| compound | case | method | shortest bond length Hf-O [Å] | longest bond length Hf-O [Å] | bond length Hf-H [Å] |
|---|---|---|---|---|---|
| clean monoclinic HfO$_2$($\bar{1}$11) slab | surface Hf atom (bonded to 6 O and H; 1.4 Å below the adsorbate-free surface's top heavy atom) beside intact adsorbed SiHMe3, adsorption density 0.76 nm⁻² | r2SCAN+rVV10 | 2.05 | 2.17 | 2.16 |